DFT results

LDA gives hexagonal CaZnGa (#194) (at 0.5 GPa) a density of states within about 0.2 eV of the Fermi level of 0.409 states/eV per atom.
r2SCAN+rVV10 gives trigonal Sc6Sn2C (#164) a density of states within about 0.2 eV of the Fermi level of 1.197 states/eV per atom.
PBEsol+SOC predicts that orthorhombic Eu2Pd4AsP3 (#38) has a density of states within about 0.2 eV of the Fermi level of 1.076 states/eV per atom, a largest spin moment on one atom of 6.411 μB and a largest orbital moment on one atom, in size of 0.445 μB.
MN15-L gives trigonal LiSrZnF6 (#149) (+1.5% equibiaxial strain in (0001)) a density of states within about 0.2 eV of the Fermi level of 1.025 states/eV per atom.
MVS gives Fe3Cu (P63/mmc) a density of states within about 0.2 eV of the Fermi level of 1.037 states/eV per atom, a spin polarisation near the Fermi level of -74.37 % and a largest spin moment on one atom of 2.900 μB.
r2SCAN predicts that orthorhombic La2InTe (#63) has a density of states within about 0.2 eV of the Fermi level of 0.659 states/eV per atom.
r2SCAN predicts that tetragonal Ir2RhPt (#119) has a density of states within about 0.2 eV of the Fermi level of 1.014 states/eV per atom, a mean Fermi velocity of 4.881 10⁵ m/s, a Drude plasma energy (mean over directions) of 7.486 eV, a Drude plasma energy (in the basal plane) of 8.090 eV, a Drude plasma energy (along c) of 6.101 eV and a resistivity times mean free path, ρλ (mean over directions) of 5.135 10⁻¹⁶ Ω m².
PBEsol gives hexagonal CaAuBi (#186) a density of states within about 0.2 eV of the Fermi level of 0.162 states/eV per atom.
r2SCAN gives monoclinic B3AlN3As (#8) a density of states within about 0.2 eV of the Fermi level of 0.012 states/eV per atom.
r2SCAN-L gives Ta2V3 (Fmmm) a density of states within about 0.2 eV of the Fermi level of 1.418 states/eV per atom.
HISS+SOC gives orthorhombic La2PdSi (#38) a density of states within about 0.2 eV of the Fermi level of 0.235 states/eV per atom and a mean Fermi velocity of 2.728 10⁵ m/s.
r2SCAN gives cubic Cr2MoFe (#225) (remark: not the ground state; doubtful) a density of states within about 0.2 eV of the Fermi level of 0.718 states/eV per atom, a mean Fermi velocity of 2.451 10⁵ m/s, a spin polarisation near the Fermi level of 44.65 % and a largest spin moment on one atom of 3.066 μB.
rSCAN gives BaIr2O6 (P-31m) a density of states within about 0.2 eV of the Fermi level of 0.506 states/eV per atom.
r2SCAN gives hexagonal Mo2AuC (#194) a density of states within about 0.2 eV of the Fermi level of 0.593 states/eV per atom.
TM gives orthorhombic SrCu3O4 (#65) (-0.5% [010] uniaxial strain) a density of states within about 0.2 eV of the Fermi level of 0.390 states/eV per atom and a largest spin moment on one atom of 0.000 μB.
HSE06 gives cubic AgTeF6 (#225) a density of states within about 0.2 eV of the Fermi level of 0.162 states/eV per atom.
r2SCAN gives tetragonal BaTeSe2 (#99) (-2% equibiaxial strain in (001)) (remark: doubtful: the k-points may have missed a band edge, or a crossing of bands) a density of states within about 0.2 eV of the Fermi level of 0.006 states/eV per atom.
mBEEF predicts that orthorhombic AgPdIn2Bi2 (#22) has a density of states within about 0.2 eV of the Fermi level of 0.402 states/eV per atom.
HSE06 predicts that tetragonal YbNi2Si2 (#139) (+1.5% biaxial (100) strain at constant perpendicular cell length) has a density of states within about 0.2 eV of the Fermi level of 0.484 states/eV per atom, an energy relative to the unstrained cell of 5.363 meV/atom and a mean in-plane stress, positive in tension of 3.773 GPa.
r2SCAN+rVV10 gives tetragonal Co2ZrGe2 (#139) (+1.6% biaxial (110) strain at constant perpendicular cell length) a density of states within about 0.2 eV of the Fermi level of 0.540 states/eV per atom, an energy relative to the unstrained cell of 9.544 meV/atom and a mean in-plane stress, positive in tension of 6.365 GPa.
SOGGA gives tetragonal AgAu5In2 (#139) a density of states within about 0.2 eV of the Fermi level of 0.308 states/eV per atom.
HSE06 predicts that Ti5VC3 (P31m) has a density of states within about 0.2 eV of the Fermi level of 0.633 states/eV per atom.
PBEsol gives orthorhombic SrZnInAl2 (#44) (at the lattice parameters of SrZnInGa2) a density of states within about 0.2 eV of the Fermi level of 0.286 states/eV per atom, a Drude plasma energy (mean over directions) of 4.830 eV and a resistivity times mean free path, ρλ (mean over directions) of 18.41 10⁻¹⁶ Ω m².
AM05 gives cubic SrCaZnGa (#216) (at the lattice parameters of SrCaMgGa) a density of states within about 0.2 eV of the Fermi level of 0.675 states/eV per atom.
AM05 predicts that InLaCuGa2 (I-4m2) has a density of states within about 0.2 eV of the Fermi level of 0.265 states/eV per atom.
revTPSS predicts that hexagonal LaNiCuSi (#186) (at the lattice parameters of SrNiCuSi) has a density of states within about 0.2 eV of the Fermi level of 0.708 states/eV per atom.
vdW-DF-C09 predicts that orthorhombic dicobalt nitride (Co2N) (#58) has a density of states within about 0.2 eV of the Fermi level of 0.928 states/eV per atom.
HSE06+D3(BJ) gives trigonal WReS3Se (#156) a density of states within about 0.2 eV of the Fermi level of 0.344 states/eV per atom.
WC predicts that tetragonal Mg3SnS4 (#123) ([100]–[001] shear strain: +1.8%) has a density of states within about 0.2 eV of the Fermi level of 0.022 states/eV per atom.
LDA+SOC predicts that Fe5Ni (P4/mmm) (+1.5% uniaxial strain along [001]) (remark: not the ground state) has a density of states within about 0.2 eV of the Fermi level of 1.002 states/eV per atom, a largest spin moment on one atom of 2.344 μB and a largest orbital moment on one atom, in size of 0.061 μB.
OFR2 gives Nb5Cr (Cmmm) a density of states within about 0.2 eV of the Fermi level of 1.259 states/eV per atom.
SCAN+rVV10 predicts that trigonal Ti3MoSi2 (#164) has a density of states within about 0.2 eV of the Fermi level of 0.653 states/eV per atom.